Calculated properties

| Compound | Symmetry | System | Theory | Remark | Deformation enthalpy at 1% elongation [meV/atom] | Deformation enthalpy at 2.5% elongation [meV/atom] | Deformation enthalpy at 5% elongation [meV/atom] | Deformation enthalpy at 7.5% elongation [meV/atom] | Deformation enthalpy at 10% elongation [meV/atom] | Deformation enthalpy at 12.5% elongation [meV/atom] |
|---|---|---|---|---|---|---|---|---|---|---|
| niobium mononitride | Fm-3m | relaxed [100] tensile loading at a fixed hydrostatic pressure of 4 GPa, with the pressurized crystal as the stress and strain reference | DFT (r2SCAN) | in r2SCAN the structure is unstable, or nearly so, even before it's strained | 2.2 | 12.5 | 44.0 | 87.1 | 136.4 | 188.8 |